Calculated properties

crystal, symmetry, system, method, "avg. 1NN radial relaxation around the defect (+ outward, − inward) [Å]", largest host-atom relaxation distance [Å]
Sc10Ga3Sb3, P-62m, "neutral Sc vacancy (next to 3 Ga, 3 Sb and 8 Sc), 32-atom cell", DFT-r2SCAN, -0.028, 0.251